Simulation summary

When WMgN₂ in P6₃/mmc, hexagonal is calculated with LDA (remark: doubtful: it includes the strain energy of another functional's geometry), the enthalpy of formation is -1.30 eV per atom.
We ran AM05 on CsAuZnSe2 in Cmme (remark: doubtful: it includes the strain energy of another functional's geometry) and found that its enthalpy of formation is -0.71 eV per atom.
When NiPdCoSi₆ in P3m1, trigonal is calculated with LDA (remark: doubtful: it includes the strain energy of another functional's geometry), the enthalpy of formation is -0.46 eV per atom.
We ran r2SCAN+rVV10 on Al₂Au₃PdZr₂ in P3m1, trigonal and found that its enthalpy of formation is -0.68 eV per atom.
We ran SevenNet-0 (machine-learned potential) on MgZrRhIn in F-43m and found that its enthalpy of formation is -0.41 eV per atom.
When InPd₃NiSc in R3m, rhombohedral is calculated with r²SCAN (remark: doubtful: it includes the strain energy of another functional's geometry), the enthalpy of formation is -0.54 eV per atom.
When SiO2 (P3121) is measured, the formation enthalpy is -910.94 kJ/mol (alpha, 298 K). When quartz (SiO₂) in P3₁21, trigonal is calculated with MACE-MPA-0 (machine-learned potential), the enthalpy of formation is -2.97 eV per atom.
We ran PET-OMat-S (machine-learned potential) on Cu₂AgSb₄ in R-3m, rhombohedral and found that its enthalpy of formation is 0.09 eV per atom.
In experiments on TiC (Fm-3m), the formation enthalpy is -186 kJ/mol (298 K, calorimetry). When TiC in Cmmm is calculated with r²SCAN, the enthalpy of formation is -0.23 eV per atom.
We ran RPA@r2SCAN on Ru7Cu in Fm-3m and found that its enthalpy of formation is 0.26 eV per atom.
We ran PET-OMat-S (machine-learned potential) on CuMg₃N in Pm-3m, cubic and found that its enthalpy of formation is -0.29 eV per atom.
We ran PET-MAD-S 1.6 (machine-learned potential) on PbAlAg₂La in I4mm, tetragonal (I4mm ordering, 100% unlike pairs) and found that its enthalpy of formation is -0.37 eV per atom.
We ran PBEsol on Fe2AgMg3 in P4/mmm and found that its enthalpy of formation is 0.18 eV per atom.
When Ti2V3Fe in R-3m is calculated with HSE06, the enthalpy of formation is 0.04 eV per atom.
We ran AM05 on W₂AlNaO₈ in P-3m1, trigonal and found that its enthalpy of formation is -2.32 eV per atom.
When InAuPd in Imma, orthorhombic is calculated with SCAN+rVV10 (remark: doubtful: it includes the strain energy of another functional's geometry), the enthalpy of formation is -0.34 eV per atom.
When BaW7O9 in P4/mmm is calculated with HSE06, the enthalpy of formation is -1.43 eV per atom.
We ran rMS-RPBEl on TiCr₂Ag₂Se₆ in P-31m, trigonal (remark: doubtful: it includes the strain energy of another functional's geometry) and found that its enthalpy of formation is -0.53 eV per atom.
We ran r²SCAN on AgCuPt₂Mn₄ in C222, orthorhombic and found that its enthalpy of formation is -0.40 eV per atom.
We ran PBE+U on GeMn₃NiO₇ in P6₃, hexagonal and found that its enthalpy of formation is -1.84 eV per atom.
We ran PBEsol on LaYSi2O7 in C2/c (C2 order with 33% unlike pairs) and found that its enthalpy of formation is -3.29 eV per atom.
We ran PET-OMAD-S (machine-learned potential) on Zn₂Hg₂MgTe₅ in R3m, rhombohedral and found that its enthalpy of formation is -0.36 eV per atom.
We ran PET-OMAD-S (machine-learned potential) on ordered PtS₁.₅Te₀.₅ in C2/m, monoclinic (remark: doubtful: it includes the strain energy of another functional's geometry) and found that its enthalpy of formation is -0.38 eV per atom.
We ran optB88-vdW on Ge4Si7C in Pm (remark: doubtful: it includes the strain energy of another functional's geometry) and found that its enthalpy of formation is 0.19 eV per atom.